Computed values

* Ti-Ru compound Ti5Ru3 (P4/mmm): r2SCAN+rVV10 density of states N(E) averaged over approximately EF ± 0.2 eV 0.669 states/eV per atom
* MnCoNi4 (Pmm2), at 20 GPa: DFT-PBEsol density of states N(E) averaged over approximately EF ± 0.2 eV 1.355 states/eV per atom, electron spin polarization in an energy window around EF -4.04 %, largest atomic spin magnetic moment 1.480 μB
* SrAg2AlGe (strontium silver aluminum germanide) (Imm2): HISS density of states N(E) averaged over approximately EF ± 0.2 eV 0.336 states/eV per atom
* AuCoPd2As2 (gold cobalt palladium arsenide) (P-4m2): r2SCAN+rVV10 density of states N(E) averaged over approximately EF ± 0.2 eV 0.436 states/eV per atom, electron spin polarization in an energy window around EF 28.84 %, largest atomic spin magnetic moment 1.650 μB
* NbMoCN (P-6m2): r2SCAN+SOC density of states N(E) averaged over approximately EF ± 0.2 eV 0.316 states/eV per atom
* HfRuCoP2 (I-4m2): r2SCAN+rVV10 density of states N(E) averaged over approximately EF ± 0.2 eV 0.397 states/eV per atom
* MoNiSi (molybdenum nickel silicide) (Imma): DFT-PBEsol density of states N(E) averaged over approximately EF ± 0.2 eV 0.647 states/eV per atom, Drude plasma energy ħω_p averaged over directions 3.324 eV, orientationally averaged ρλ figure of merit 13.89 10⁻¹⁶ Ω m²
* SrRu2Si2 (strontium ruthenium silicide) (I4/mmm): HSE03 density of states N(E) averaged over approximately EF ± 0.2 eV 0.196 states/eV per atom, G_VRH 69.79 GPa, Hill-averaged Young's modulus 161.3 GPa, elastic modulus C11 249.5 GPa, elastic modulus C12 70.42 GPa, elastic modulus C13 29.25 GPa